{"compound": "Tl₂Se₃ (thallium(III) selenide)", "space_group": "C2/c", "system": "(010) surface, 9.4 Å thick film", "method": "DFT-r2SCAN", "E_vac − E_CBM [eV]": 3.9}
{"compound": "BaSnF₆ (barium hexafluorostannate)", "space_group": "Fm-3m", "system": "(001) surface, 4.5 Å thick film", "method": "DFT-PBEsol", "E_vac − E_CBM [eV]": 2.9}